Task: estimate the DFT-r2SCAN result for RhRu₃Ge₄ in R3, #146.
Answer: root-mean-square Fermi velocity 2.31 10⁵ m/s

Q: What does DFT-r2SCAN give for FeYSi in P4/nmm, #129?
A: The root-mean-square Fermi velocity is 2.28 10⁵ m/s and the excess of the majority spin's squared plasma frequency over the minority's is 1.3 eV².

Task: estimate the DFT-r2SCAN result for cubic perovskite WSrO₃.
Answer: root-mean-square Fermi velocity 5.19 10⁵ m/s

Q: What does DFT-r2SCAN give for MnMoGe in F4̄3m, #216?
A: The root-mean-square Fermi velocity is 5.83 10⁵ m/s and the excess of the majority spin's squared plasma frequency over the minority's is -18.5 eV².

Q: What does DFT-r2SCAN give for FeIr in Pm-3m?
A: The root-mean-square Fermi velocity is 3.05 10⁵ m/s.

Q: What does DFT-r2SCAN give for Hg₂Ca in P6/mmm, #191?
A: The root-mean-square Fermi velocity is 7.63 10⁵ m/s and the ratio of the middle to the lowest plasma frequency is 1.0.